Calculated properties

Task: estimate the v2-sregTM result for O substituting for N ($\mathrm{O_{N}}$) (site 3 of 5) in V$_{3}$Nb$_{5}$C$_{3}$N$_{5}$ (P3m1) (5% O).
Answer: density of states within about 0.4 eV of the Fermi level 0.493 states/eV per atom

Task: estimate the SevenNet-l3i5 (machine-learned potential) result for a neutral Y vacancy in Y2RuNi (Fm-3m) (32-atom cell, from the pure elements).
Answer: formation energy 2.78 eV

Q: What does r²SCAN+SOC give for neutral W on the Mo site (WMo) (site 2 of 5) in intermetallic WMo$_{11}$ (Immm) (24-atom cell)?
A: The density of states within about 0.4 eV of the Fermi level is 0.575 states/eV per atom.

Task: estimate the hybrid DFT (HSE06) result for Rh substituting for Si (RhSi) in Heusler FeCo$_{2}$Si (1 in 8) (remark: doubtful).
Answer: density of states within about 0.4 eV of the Fermi level 0.141 states/eV per atom and net spin moment of the cell 49 μB

Task: estimate the HISS+SOC result for intermetallic HfZrRuRh (F-43m).
Answer: theoretical band gap 0.00 eV

Q: What does hybrid DFT (HSE06) give for a (10-10)-oriented In$_{4}$PAs$_{3}$ surface (R-3m) (5.7 Å film)?
A: The work function is 4.62 eV.

Q: What does HISS give for a (110)-oriented CuBO$_{2}$ surface (I-42d) (12.2 Å film)?
A: The electron affinity is 2.45 eV.

Task: estimate the r²SCAN+SOC result for La substituting for Y (LaY) in YCuSi (yttrium copper silicide) (P6$_{3}$/mmc) (1 in 8).
Answer: substitution energy 0.39 eV

Task: estimate the DFT (r2SCAN) result for Pt2Pd3Zn2 (C2/m).
Answer: density of states within about 0.2 eV of the Fermi level 0.573 states/eV per atom

Task: estimate the DFT-PBEsol result for Fe4Pd3Ni (I4/mmm).
Answer: net magnetic moment 1.63 μB/atom

Q: What does DFT-PBEsol give for C substituting for N (CN) in Mn$_{3}$GaN (manganese gallium nitride) (R-3m) (1 in 7) (remark: doubtful: the average over energy may be far from the value at the Fermi level itself, and can even change the other way)?
A: The density of states within about 0.4 eV of the Fermi level is 0.778 states/eV per atom and the spin polarisation near the Fermi level is -16.68 %.

Task: estimate the TM result for Zr substituting for Ti (ZrTi) (site 1 of 2) in Ti$_{2}$HfSiC$_{4}$ (P3m1) (1 in 8) (remark: doubtful: it includes the strain energy of another functional's geometry).
Answer: substitution energy 0.15 eV